DFT results

Calculations on BaV2O6·H2O (P212121, orthorhombic) with r²SCAN+D3 yield a C33 of 33.1 GPa, a C44 of 18.8 GPa and a C66 of 27.9 GPa.